compound	symmetry	theory	mean distance between the tungsten site and the 7 closest atoms [angstrom]
monoclinic Nb$_{3}$WB$_{4}$ (niobium tungsten boride)	No. 8	DFT (r2SCAN)	2.405